Q: What does DD-PBE0 give for P-site As (site 5 of 6) in ordered Ga0.375Al0.625P (Amm2, #38) (1 in 16)?
A: The computed largest energy gap near the Fermi level is 2.171 eV and the computed E_LUMO − E_HOMO is 2.171 eV.

Task: estimate the PBEsol+DMFT result for Ni-site Sn in infinite-layer LaNiO2 (1 in 8).
Answer: largest screened d-shell local moment in the paramagnetic phase 0.928 Bohr magnetons and largest unscreened (instantaneous) d-shell local moment 1.128 Bohr magnetons

Q: What does GGA-PBEsol give for Ni2Ti13 (P-1, #2)?
A: The elastic Debye temperature θD is 364.9 K.

Task: estimate the r²SCAN result for ordered Ga0.25Al0.75As0.25P0.25Sb0.5 (Cm, #8).
Answer: hole effective mass (harmonic mean over directions) 0.200 m_e, GH 39.56 GPa, aggregate Young's modulus Y (VRH) 98.90 GPa, ΔH_mix relative to GaAl3As2Sb2 (Cm) and GaAl3P2Sb2 (Cm) -2.031 meV atom⁻¹, Poisson's ratio νH in the Hill approximation 0.250 and calculated Vickers hardness (empirical relation) 5.974 GPa

Q: What does LDA give for a (110)-oriented film of Cr3V5 (about 8 Å thick, with Mo for the outermost Cr)?
A: The computed VBM–CBM gap is 0.0 eV.

Q: What does GGA-PBEsol give for In-site Fe in CsCl-type InRh (1 in 16)?
A: The ΔE_sub is 1.1 eV.

Task: estimate the MACE-MPA-0 (machine-learned potential) result for Au5Pd4Sc (P-1, #2) (remark: without LO-TO splitting).
Answer: highest phonon wavenumber at q = 0 (without LO–TO splitting) 198 1/cm

Q: What does r²SCAN give for Ta-site In in orthorhombic lanthanum tantalate (1 in 4)?
A: The cell spin magnetic moment is 2 Bohr magnetons and the largest local magnetic moment (spin contribution) is 0.769 Bohr magnetons.

Task: estimate the r²SCAN result for Hf2N2V (C2/m, #12).
Answer: bulk modulus 232 GPa

Q: What does r²SCAN give for the O6SnSr2Zr (010) surface (P21/c, #14) (8.7 Å film)?
A: The surface energy per unit area is 1.4 J/m^2.

Q: What does HSE give for the Al2BGaN4 (100) surface (I-4, #82) (10.6 Å film) (remark: doubtful: a missing or small moment may come from starting with too little spin, or none)?
A: The ionization potential (IP) is 6.2 eV.

Q: What does GGA-PBEsol give for half-Heusler LiMgBi (F-43m)?
A: The a-axis lattice constant is 6.747 Å, the theoretical density is 5.194 g cm⁻³, the mean distance to the closest neighbouring atom is 2.922 Å and the mean interatomic distance between bismuth and its 8 nearest neighbouring atoms is 2.922 Å.
Experimentally, LiMgBi (F-43m) has a = 6.73 Å (MgAgAs type).

Q: What does r²SCAN give for a neutral Ti vacancy (site 1 of 3) in LiTi3O6 (R3) (40-atom cell)?
A: The mean radial displacement of the defect's first coordination shell (positive outward) is 0.169 Å and the largest displacement magnitude among host-lattice atoms is 0.289 Å.

Q: What does r²SCAN give for neutral interstitial N in Ba8Sb5Te (I-4, #82) (28-atom cell)?
A: The electronic density of states near the Fermi level (within about 0.4 eV) is 0.645 states/eV per atom.

Q: What does LDA give for Pt-site Al in a sheet of HfPtS6Sn (1 in 4)?
A: The work function φ is 6.8 eV.

Task: estimate the GGA-PBEsol result for the Hf2NTi (010) surface (Immm, #71) (6.1 Å film).
Answer: surface energy per unit area 2.1 J/m^2